[r2SCAN] Ta₄FeRu₃ in I4/mmm: reflectance at 450 nm = 54 %, reflectance at 550 nm = 53 %, reflectance at 633 nm = 50 %, reflectance at 650 nm = 50 %
[r2SCAN] Sr₂Au₂Ga in C2/m: reflectance at 450 nm = 45 %, reflectance at 550 nm = 57 %, reflectance at 633 nm = 59 %, reflectance at 650 nm = 59 %
[r2SCAN] Y₄N₃ in Pm-3m: reflectance at 450 nm = 26 %, reflectance at 550 nm = 24 %, reflectance at 633 nm = 33 %, reflectance at 650 nm = 33 %
[r2SCAN] Zr₃NiO in Cmcm: reflectance at 450 nm = 47 %, reflectance at 550 nm = 52 %, reflectance at 633 nm = 57 %, reflectance at 650 nm = 57 %
[r2SCAN] Pr₂Co₂Al in C2/c: reflectance at 450 nm = 60 %, reflectance at 550 nm = 59 %, reflectance at 633 nm = 60 %, reflectance at 650 nm = 60 %
[r2SCAN] Hf₄IrCu in P4/mmm: reflectance at 450 nm = 50 %, reflectance at 550 nm = 51 %, reflectance at 633 nm = 51 %, reflectance at 650 nm = 51 %
[r2SCAN] CaNiAgGe₂ in I-4m2: reflectance at 450 nm = 48 %, reflectance at 550 nm = 37 %, reflectance at 633 nm = 38 %, reflectance at 650 nm = 40 %
[r2SCAN] BaIn₃Ge in I4mm: reflectance at 450 nm = 63 %, reflectance at 550 nm = 63 %, reflectance at 633 nm = 61 %, reflectance at 650 nm = 61 %